{"formula": "rhombohedral K2GaAsI6", "sg": "R3", "xc": "r2SCAN+rVV10", "K 3p orbital occupancy per atom": 6.0, "potassium 3p band centre (filled states only, valence band top at zero) [eV]": -14.74, "Ga 4s orbital occupancy per atom": 1.8, "gallium 4s band centre (filled states only, valence band top at zero) [eV]": -4.88, "Ga 4p orbital occupancy per atom": 1.4, "As 4s orbital occupancy per atom": 2.0}